Computed values

Calculations on a neutral Al(Mo) center in trigonal AlMo2 (space group P-3m1, no. 164) (27-atom cell, Al-rich) with r2SCAN+SOC yield an E_form of -0.28 eV.

Calculations on a neutral V(Cd) center (next to 2 S and 2 Te) in tetragonal ordered CdS0.25Te0.75 (space group P-4m2, no. 115) (32-atom cell, from the pure elements) with r2SCAN+D4 yield an E_form of 3.24 eV.

Calculations on a neutral V(Ga) center (site 4 of 4) in monoclinic ordered In0.125Ga0.5Al0.375N (space group Pm, no. 6) (64-atom cell, from the pure elements) with vdW-DF2 (remark: doubtful: it includes the strain energy of another functional's geometry) yield an E_form of 6.16 eV.

Calculations on a neutral Vac(O) center (next to 2 Ti and 2 V) in orthorhombic ordered V2Hf0.5Ti0.5O5 (space group Amm2, no. 38) (48-atom cell, from the pure elements) with WC (remark: doubtful: it includes the strain energy of another functional's geometry) yield an E_form of 5.59 eV.

With vdW-DF2, we obtain for a neutral Y(Al) center (site 2 of 2) in tetragonal Al4ScY5 (space group P4/mmm, no. 123) (40-atom cell, from the pure elements) (remark: doubtful: it includes the strain energy of another functional's geometry) an E_form of 1.59 eV.

With r2SCAN+SOC, we obtain for a neutral V(Cd) center (site 1 of 4) in rhombohedral SnCd4S4Se (space group R3m, no. 160) (30-atom cell, from the pure elements) (remark: doubtful: it includes the strain energy of another functional's geometry) an E_form of 1.16 eV.

Calculations on a neutral Mn vacancy (next to 6 Mn) in Zr3Mn8Ga (space group P3m1) (36-atom cell, from the pure elements) with PET-OMat-S (machine-learned potential) yield an E_form of 1.82 eV.

With r2SCAN, we obtain for a neutral V(Pd) center in trigonal NiPd2Te6 (space group P-31m, no. 162) (27-atom cell, from the pure elements) an E_form of 1.65 eV.